compound	symmetry	system	theory	remark	result
SiMe3F adsorbed on bare anatase TiO2(101)	-	molecularly adsorbed at 0.86 per nm²	ωB97M-V//r2SCAN+rVV10	not checked against measurements; at best metastable, as a reacted form is lower in r2SCAN+rVV10	binding energy to the surface (negative if bound) -0.96 eV
gas-phase reaction SiH3(NsBu2) + NH3 → SiH3(NH2) + HNsBu2	-	-	CCSD(T)//PBE0-D3(BJ)	not checked against measurements	ΔH$_{rxn}$ at 298 K -3.8 kJ/mol
monoclinic hafnium oxide	P2$_{1}$/c	complex formed by interstitial F and interstitial H, total magnetization (μB): 1 for q = -1, 0 for q = -2, metastable minimum for q = -2	HISS	one charge is never the lowest (negative U); a lower electronic state was found; the pair isn't bound at some charges; one charge would lose its carrier to a band; such barriers missed their lab check, and real ones can be far lower	classical electron capture barrier at charge -1 from the configuration coordinate diagram 0.20 eV; non-radiative electron-capture barrier by Marcus theory, starting from charge state -1 0.20 eV
hydrolytic Si–N scission mediated by aqueous H$_{3}$PO$_{4}$ in a Si(NHSiH$_{3}$)$_{2}$(NH$_{2}$)-NHSiH$_{3}$ cluster representing silicon nitride	-	plus 3 explicit H2O, etchant conc. 1 M, proceeding associatively on a path other than the lowest found	r2SCAN-D4/SMD//B3LYP-D4	this method missed its lab check; ωB97M-V's Si-N barriers are far below those from measured etch rates	ΔG‡(25 °C, largest rise from reactants or any earlier minimum) 30.0 kJ/mol
low-density amorphous InGaZnO$_{4}$ (5.24 g/cm³)	-	Zn atom (bonded to 4 O at 1.95 to 2.03 Å), undefected host, quenched structure no. 6	r2SCAN with semicore states	such values missed their lab check; a learned potential made the glass; the sign means little, as η is near 1	QCC C_Q for Zn-67 -14.9 MHz
clean Pt(111) surface	-	reaction Ru(tmm)(CO)3 → C7H5O3Ru* + H* (by C-H scission; Ru(tmm)(CO)3 = tricarbonyl(trimethylenemethane)ruthenium) at a full inhibitor layer of aniline (bound by aniline → aniline*; 1.8 per nm²), slab cell with a surface area of 1.67 nm²	rev-vdW-DF2//r2SCAN+rVV10	not checked against measurements; no path to this product was searched; the inhibitors move aside, over an unknown barrier	energy change of reaction from isolated reactants to adsorbed products -1.59 eV
bare α-Al$_{2}$O$_{3}$ (0001) substrate	-	Cl atom (in Cl3Ge; bonded to Ge, and to Al of the surface) of reacted GeCl4 (split into Cl3Ge (on Al and O) and Cl (on Al)), surface coverage 0.73 nm⁻²	PBEsol ΔSCF on r2SCAN+rVV10 geometries	its lab check passed, but had no case like this; other products may be lower	binding energy E$_{b}$ of the chlorine 2p3/2 level with respect to the vacuum level of the surface without adsorbates (calibrated to one measured line) 205.69 eV
gas-phase reaction Sc(nPr)3 → ScH(nPr)2 + propene	-	-	PBE0-D3(BJ)	not checked against measurements	ΔH$_{rxn}$ at 298 K 116.9 kJ/mol; entropy of reaction at 298 K and 1 bar 170 J/(mol K)
TaC	Fm-3m	Si migration by the vacancy mechanism, on C's site, paired with a vacancy of C	HSE06 on r2SCAN geometries	not checked against measurements; a hybrid on so coarse a k-mesh is unreliable in a metal; activation energies built on it missed their lab check	activation energy for migration in three dimensions 3.33 eV; energy of the highest solute–vacancy exchange transition state above the lowest-energy solute–vacancy pair 3.33 eV
monoclinic (P21/c) HfO2 with Er on 6.25% of the cation sites and compensating vacancies on 1.56% of the O sites	-	clamped to the polar phase's (001) plane at -2% biaxial strain, in its own lowest orientation, one quasi-random Hf30Er2O63 cell	DFT-LDA	not checked against measurements	mean strain-clamped static permittivity, electronic plus ionic 16.4; static ε^S$_{33}$ in the film frame, long axis along the normal and twofold axis in the plane 14.3; mean optical dielectric constant 4.95; smallest principal component of the clamped static dielectric tensor 14.0; intermediate principal value of the clamped static dielectric tensor 17.1; highest principal static k value at fixed strain 18.0
reaction Ti(N(CH3)2)2Cl2* → Ti(N(CH3)2)2Cl* + Cl* on Al-terminated γ-TiAl(110)	-	-	harmonic transition-state theory on r2SCAN+rVV10//rev-vdW-DF2	the same calculation in rev-vdW-DF2 missed its lab check on barriers; the slab's lower magnetic state isn't used	log10 of the forward rate constant in s⁻¹ at 200 °C 6.6; log10 of the forward rate constant in s⁻¹ at 300 °C 7.8; log10 of the forward rate constant in s⁻¹ at 400 °C 8.6; log₁₀(k_−1/s⁻¹), reverse step, per site with θ = 1 for each reacting adsorbate, T = 300 °C 8.3; log10 of the reactive sticking coefficient at 300 °C 0.0
gaseous GeCl3(StBu)	-	name: (tert-butanethiolato)trichlorogermane	binary-encounter-Bethe (BEB) theory on Hartree-Fock orbitals with an ωB97M-V threshold	not checked against measurements	electron-impact total ionization cross section (TICS) at 70 eV 25.0 Å²; electron-impact total ionization cross section (TICS) at 100 eV 24.1 Å²; electron-impact total ionization cross section (TICS) at 200 eV 18.8 Å²; electron-impact total ionization cross section (TICS) at 500 eV 10.8 Å²; electron-impact total ionization cross section (TICS) at 1000 eV 6.50 Å²
180° domain boundary on (10$\bar{1}$0) in wurtzite BeO	-	zigzag IDB* between domains of opposite polarity	r2SCAN+rVV10	-	mean Be bond length inside a domain 1.643 Å; avg. Be bond length, DW region 1.636 Å; average Be bond length in the activated state for wall propagation 1.627 Å
non-crystalline In-Zn oxide of metal composition In:Zn = 1:2	-	O atom (bonded to 1 In and 3 Zn; 2.97 Å from the defect) at an O vacancy (charge +2; the missing O was bonded to 1 In and 3 Zn; nearest metals In at 2.3 Å, Zn at 2.4 Å, Zn at 2.5 Å, Zn at 2.7 Å and Zn at 3.3 Å)	LAK on r2SCAN geometries	such values missed their lab check; a learned potential made the glass; the sign means little, as η is near 1	electric quadrupole coupling constant C_Q of the O-17 nucleus 1.31 MHz
IrO2	P42/mnm	-	RPBE + Boltzmann transport	the same calculation in r2SCAN missed its lab check	electron mean free path in the a direction at 295 K, as the ρλ product over the electron-phonon resistivity 13.4 nm; phonon-limited electron mean free path at 295 K along the c axis, calculated as ρλ divided by the phonon-limited resistivity 12.1 nm; electron mean free path along [100], weighted by contribution to the current, at 295 K 15.2 nm; current-weighted electron MFP along c at 295 K 12.7 nm
diffusion of the Al interstitial or interstitialcy along the Σ19 (331)[1-10] symmetric tilt grain boundary in diamond-cubic Si	-	q = +1	HSE06 hybrid DFT	not checked against measurements; no finite-size charge correction	energy barrier to migration along [1$\bar{1}$0] 0.71 eV; energy barrier to migration along [11$\bar{6}$] 1.93 eV
Ge cluster model GeH(GeH$_{3}$)$_{2}$-GeH$_{3}$ undergoing Ge-Ge oxidation by HO$_{2}$⁻ in water	-	oxidation in a single elementary step, 1 molar etchant, 3 more waters included explicitly	LC-ωPBE-D3(BJ)/SMD//B3LYP-D4	this method missed its lab check; the change with temperature is unreliable; ωB97M-V's barriers for Ge and SiGe are far above those from measured etch rates	log10 of the Eyring rate constant per bond (s⁻¹) at 80 °C and 1 M etchant -10.8
aluminum nitride	-	Ru on the Al site	HSE06 hybrid DFT	less sure for a partly filled d or f shell; a charge may not be stable; the host's gap may be too narrow	(−3/−2) charge transition level above the VBM 5.57 eV; (−3/−2) charge transition level below the CBM 0.03 eV
the reaction CH3CH* + O* → CH3C* + OH* on Rh(111)	-	-	harmonic transition-state theory on r2SCAN+rVV10//rev-vdW-DF2	the same calculation in rev-vdW-DF2 missed its lab check on barriers; only an estimate, as no saddle converged; the slab's lower magnetic state isn't used	log10 of the forward rate constant in site⁻¹ s⁻¹ at 200 °C and unit coverages 5.3; log10 of the forward rate constant in site⁻¹ s⁻¹ at 300 °C and unit coverages 6.8; log10 of the forward rate constant in site⁻¹ s⁻¹ at 400 °C and unit coverages 7.8; log₁₀(k_−1/s⁻¹), reverse step, per site with θ = 1 for each reacting adsorbate, T = 300 °C 1.8
fluorinated (10$\bar{1}$0) facet of wurtzite-phase ZnO carrying 11.9 F per square nanometre	-	reaction Zn* + F* + CH4(g) → Zn(CH3)* + HF(g) at a top Zn atom (originally bonded to 4 F and 1 O), A = 1.34 nm² per surface cell	r2SCAN+rVV10	not checked against measurements; the surface is metastable, as it has a lower form	energy change on ligand uptake 1.46 eV
otherwise hydrogen-covered silicon (001)-(2×1) surface	-	reaction SiH2(g) → SiH2* (addition to dangling bonds; the Si atom bridges the two sites) at the two atoms of one dimer (bare Ge and bare Ge), lateral cell area of 2.36 nm²	HSE06-D3(BJ)//r2SCAN+rVV10	not checked against measurements; a structure isn't fully relaxed; other bonds change too; the product isn't quite the equation's	reaction energy from separated reactants to product -2.62 eV
gallium phosphide	-	complex formed by a Ga monovacancy and interstitial H, minimum-energy configuration at every charge state	HSE06 hybrid DFT	not checked against measurements	V$_{rel}$ (q = -1, E$_{F}$ = VBM) -4.4 Å³; defect relaxation volume in charge state -1 at E$_{F}$ = E$_{CBM}$ -1.3 Å³; biaxial strain coefficient of the defect formation energy ((001) plane, tensile positive), lowest value over all orientations, charge state -1, Fermi energy at the valence-band edge 4 meV/%; biaxial strain coefficient of the defect formation energy ((001) plane, tensile positive), highest value over all orientations, charge state -1, Fermi energy at the valence-band edge 40 meV/%; lowest slope of formation energy vs. tensile strain among defect orientations, uniaxial stress along [110], charge -1, Fermi level at the valence band maximum -15 meV/%; maximum strain derivative of the defect formation energy over orientations, uniaxial tension along [110], charge state -1, Fermi level at the VBM 32 meV/%
orthorhombic PdLa	Cmcm	r²SCAN geometry, a < c < b setting	HSE06 + Boltzmann transport with a constant relaxation time	the same calculation in r2SCAN missed its lab check on Hall coefficients for a constant mean free path	ordinary Hall effect (OHE) coefficient in a weak a-axis magnetic field at 295 K (negative for electrons) -0.921 ×10⁻¹⁰ m³/C; low-field Hall coefficient R$_{0}$ for H ∥ b at T = 295 K 0.944 ×10⁻¹⁰ m³/C; low-field ordinary R$_{H}$ (295 K, H ∥ c) -0.188 ×10⁻¹⁰ m³/C; direction-averaged ordinary low-field Hall coefficient R$_{H}$ at 295 K (negative for electrons) -0.055 ×10⁻¹⁰ m³/C
reaction between adsorbed H$_{2}$O and one oxygen adatom to yield 2 surface-bound OH species on the Al/Ir-terminated (110) face of IrAl	-	-	rev-vdW-DF2	-	d$_{TS}$(O-H), breaking bond 1.09 Å; H-O bond length in the transition state (forming bond) 1.41 Å; magnitude of the imaginary vibrational wavenumber at the saddle point, slab kept rigid 114 cm-1; q$_{ads}$(TS), net Bader charge -1.38 e; ZPE correction to E$_{a}$,fwd -0.05 eV